{"formula": "Fm-3m Pb(111) on Fddd Ag2SO4(001)", "xc": "r2SCAN+rVV10", "shortest distance across [Å]": 2.58, "interface dipole [eV]": -1.16}
{"formula": "I4/mmm Sr2ZnN2(110) on Fd-3m Ge(111), fit 3", "xc": "r2SCAN+rVV10", "work of separation [J/m²]": 1.49, "shortest distance across [Å]": 1.95, "interface dipole [eV]": -2.21}
{"formula": "CdSe(0001) contacted by NbSi2", "xc": "r²SCAN", "interface energy [J/m²]": 1.53}
{"formula": "Ta8Sn", "sg": "R-3", "xc": "r²SCAN", "bulk modulus [GPa]": 188}